Simulation summary

Calculations on acid hydrolysis of the Si–O bond in SiF3-OPO(OH)2 (a cluster model of phosphosilicate glass) by H3O⁺ in aqueous solution (3 added explicit waters, c(etchant) = 1 mol/L, along the associative path) with ωB97M-V/SMD//B3LYP-D4 (remark: this method missed its lab check; probably too high, as the hydronium must stay beside the bond) yield an electronic energy of INT1 (adduct) relative to the isolated reactants of -58.1 kJ/mol.